First-principles data

Formula & Symmetry & Theory & Spin splitting of the valence band [meV] & Valence-band spin-splitting coefficient α [eV Å] & Conduction-band spin splitting Δc [meV] & Spin-splitting parameter α of the conduction band [eV Å] \\
\hline
C10H12AgAsF6N4 & C2/c & r2SCAN + spin-orbit coupling & 0.00 & 0.00 & 0.00 & 0.00 \\
Au4ICl3 & Cmm2 & r2SCAN + spin-orbit coupling & 12 & 0.28 & 8 & 0.18 \\